| crystal | symmetry | system | measured | theory | remark | result |
|---|---|---|---|---|---|---|
| ordered GaAs0.5Sb0.5 | P3m1, no. 156 | Te atom occupying a Sb lattice site, site fraction 1/9 | - | SevenNet-0+D3(BJ) (machine-learned potential) | - | substitution energy -0.3 eV |
| Al5GaN6 | P31m | (10-10) surface, 4.7 Å film | - | MACE-MPA-0 (machine-learned potential) | - | surface energy 2.2 J/m2 |
| A15 Nb3Al | Pm-3n | - | - | PBE | - | density of states within about 0.4 eV of the Fermi level 1.312 states/eV per atom |
| MgHgZnS3 | P3m1 | - | - | PBEsol | - | lattice constant a 3.971 Å; lattice constant c 9.815 Å; density 4.788 g/cm³; mean distance to the nearest neighbour 2.403 Å; shortest distance between two atoms 2.322 Å |
| cinnabar-type mercury telluride | - | As atom occupying a Te lattice site, site fraction 1/12 | - | PET-OMAD-S (machine-learned potential) | - | substitution energy 0.7 eV |
| Ge | P43212 | - | - | HSE06@PBE | - | calculated band gap 0.9 eV |
| (100) Cr3B4 surface | Immm, no. 71 | thickness t = 7.2 Å | - | PBEsol | doubtful | mean distance to the nearest neighbour 1.895 Å; distance between the film's outermost nuclei 5.974 Å; shortest distance between two atoms 1.708 Å |
| In2Ga2P2SbAs | Cm | - | - | PBEsol | - | volume 25 Å³/atom |
| (11-20) ordered In0.5Ga0.5N surface | P3m1, no. 156 | thickness t = 5.0 Å | - | PBEsol | - | electron affinity 4.7 eV |
| rock-salt PbS | Fm-3m | (001) surface, 11.7 Å film | bulk PbS (rocksalt, Fm-3m): smallest direct gap 0.41 eV (300 K, direct) | PBEsol | - | calculated smallest direct gap 1.108 eV |
| ordered W0.5Mo0.5Se1.5Te0.5 | P3m1, no. 156 | Nb atom occupying a W lattice site, site fraction 1/4 | - | r2SCAN+rVV10 | doubtful: it includes the strain energy of another functional's geometry | substitution energy -1.0 eV |
| Mg6SiGe2 | Immm, no. 71 | - | - | PBEsol | - | lattice constant a 4.491 Å; lattice constant b 6.345 Å; lattice constant c 13.46 Å; density 2.763 g/cm³; mean distance to the nearest neighbour 2.743 Å; shortest distance between two atoms 2.740 Å |
| (10-10) Ti2CN surface | R-3m, no. 166 | thickness t = 5.2 Å | - | PBE | - | work function 4.0 eV |
| 2H-gallium phosphide | - | - | GaP (zincblende, F-43m): formation enthalpy -100.4 kJ/mol, or -0.5203 eV/atom (298.15 K) | PBEsol | doubtful: it includes the strain energy of another functional's geometry | formation energy -0.4 eV/atom |
| ordered In0.2Al0.8Sb | Cm, no. 8 | Ti atom occupying an Al lattice site (site 3 of 4), site fraction 1/12 | - | HSE06 | - | calculated gap between filled and empty levels 0.799 eV; net spin moment of the cell 1 μB; largest spin moment on one atom 0.921 μB |
| (111) Ni3Cu surface | Pm-3m, no. 221 | thickness t = 4.0 Å | - | r2SCAN | - | density of states within about 0.2 eV of the Fermi level 0.861 states/eV per atom; spin polarisation near the Fermi level -53.37 %; largest spin moment on one atom 0.816 μB |